Simulation summary

Q: What does PBE0@PBE give for Ge2As2Te5 (P-3m1) (+3% uniaxial strain along [11-20]) (remark: doubtful: the k-points may have missed a band edge, or a crossing of bands)?
A: The calculated energy gap is 1.00 eV.